Simulation summary

At the HSE06 on r²SCAN geometries level, an O atom (bonded to 1 In and 3 Zn; 3.96 Å from the defect) at interstitial H (charge -1; as a hydroxyl; nearest metals Ga at 2.5 Å, Zn at 2.5 Å, In at 2.7 Å, Zn at 3.0 Å and In at 3.1 Å) in amorphous InGaZnO4 of low density (5.24 g/cm³) (remark: such values missed their lab check; a learned potential made the glass; it may ionize in a larger cell; metals trap two of the electrons, and in HSE06 such forms are almost never as stable as charge +1; includes a lasting rearrangement of the glass) shows a quadrupole coupling C_Q of ¹⁷O of 1.29 MHz.